CHfN2Ti2 [#44]
functional: PET-MAD-S 1.6 (machine-learned potential)
V/N: 10.6 A^3/atom

F6HfLi2 [#162], neutral Hf-on-Li antisite (HfLi), 27-atom cell, μi = μi(pure element)
functional: LDA
remark: doubtful: it includes the strain energy of another functional's geometry
formation energy: 4.78 eV